r2SCAN+rVV10 with HSE06 band edges gives hexagonal ZnO (11-20) on kesterite Cu2ZnSnS4 (100), coincidence cell 2 a valence band lineup (ZnO measured from Cu2ZnSnS4) of -1.10 eV and a conduction band lineup (ZnO measured from Cu2ZnSnS4) of 0.0903 eV.